compound; symmetry; system; theory; remark; result
Ga4Al2NP5; P3m1; neutral gallium-site vacancy (site 1 of 4), 36-atom simulation cell; PBEsol; doubtful; "total magnetization of the cell 0.376 μB; highest spin moment of any atom 0.057 μB"
HgAsP; P3m1; -; mBEEF; -; calculated band-gap energy 0.00 eV
BiSbIn6S12; Pm; -; PBEsol; -; ΔH_mix relative to BiIn3S6 (P21/m) and SbIn3S6 (P21/m) -0.299 meV per atom
Cd3Zn2Se4Te; Cm; neutral selenium on the cadmium site (site 2 of 3), relative to the pure elements, supercell of 30 atoms; r²SCAN; -; E_f 3.00 eV
WCo4NiSi9; R3m; neutral silicon-site vacancy (site 5 of 9), relative to the pure elements, supercell of 45 atoms; MACE-MPA-0 (machine-learned potential); -; E_f 2.28 eV
V3Te2; I4/mmm; free-standing 2D crystal, layer count 3; r2SCAN+D3(BJ); -; work function 3.95 eV
LaScP; I4/mmm; magnesium replacing scandium, substitution level 1/10; PET-OMAD-S (machine-learned potential); -; ΔE_sub 0.32 eV
LaSc2NO2; P-3m1; (11-20) surface, 8.0 Å film; HSE06; -; work function 2.52 eV
VCoPt2; P4/mmm; -; r²SCAN; -; "DOS near EF (about ±0.4 eV) 0.845 states/eV per atom; spin polarisation of the electronic states near the Fermi level 26.40 %; highest spin moment of any atom 1.773 μB"
SrAuSbSe3 (010); P2_1/m; 4.0 Å thick film; HISS; doubtful; calculated band-gap energy 0.20 eV
Cu4MoSO10; Cm; -; vdW-DF-C09; -; calculated band-gap energy 0.00 eV
Co5GeSi4 (110); P4/m; 13.6 Å thick film; BEEF-vdW; doubtful: it includes the strain energy of another functional's geometry; surface energy γ 1.18 J/m2
Ag3Al5; P2/m; neutral silver-site vacancy (next to 6 Ag and 6 Al), 32-atom simulation cell; PBEsol; -; DOS near EF (about ±0.4 eV) 0.307 states/eV per atom
Ti4MoC4 (100); I4/m; 6.8 Å thick film; HSE06; -; work function 3.78 eV
Lu4SnGeTe2; I-4; -; LDA; doubtful: it includes the strain energy of another functional's geometry; E_form -0.36 eV atom⁻¹
anticotunnite magnesium silicide; -; -; OFR2; -; DOS near EF (about ±0.4 eV) 0.198 states/eV per atom
YWO4; C2/c; neutral W vacancy, 24-atom cell; r²SCAN; -; DOS near EF (about ±0.4 eV) 0.411 states/eV per atom
TaSnSe4; C2/m; free-standing 2D crystal, layer count 2; r2SCAN+D3(BJ); -; calculated band-gap energy 0.00 eV
YNbSi; P4/nmm; (100) surface, 9.9 Å film; PBEsol; -; work function 3.64 eV
CsAu2P; Cmcm; -; r²SCAN; -; E_form -0.52 eV atom⁻¹
Ag3CuIn3 (10-11); P6_3/mmc; 7.6 Å thick film; HSEsol; -; DOS near EF (about ±0.2 eV) 0.387 states/eV per atom
Ga2Al2BP5; Cm; -; LDA; -; E_form -0.37 eV atom⁻¹
MgLaCu2; -; (10-10)-oriented film, roughly 8 Å in thickness, outermost Cu sites occupied by Co; HSE03; doubtful; work function 2.95 eV
lutetium oxyselenide (Lu2O2Se); P6_3/mmc; (11-20) face, 7.4 Å thick film; HSE06; -; calculated band-gap energy 3.17 eV